DFT results

| Crystal | Symmetry | Method | Enthalpy of formation [eV per atom] |
|---|---|---|---|
| Ag2PoS3 | Cc | DFT-r2SCAN | -0.10 |
| NaAg2F3 | Pmmn | DFT-r2SCAN | -1.75 |
| Rb3La3PuS8 | R-3m, #166 | r²SCAN+rVV10 | -2.10 |
| KInCl4 | Pnna, #52 | r²SCAN+rVV10 | -1.74 |